[r2SCAN+D3(BJ)-ATM] AgZn2I5 [P1, triclinic], external pressure of 4.5 GPa: V/N = 30 Å^3/atom
[GGA-PBEsol] SrCd2As2O8 [R-3, rhombohedral]: V/N = 13 Å^3/atom
[PET-OMat-S (machine-learned potential)] WVGe2Si2 [Amm2, orthorhombic]: V/N = 14 Å^3/atom
[r2SCAN+SOC] TiZn [P4/mmm, tetragonal]: V/N = 15 Å^3/atom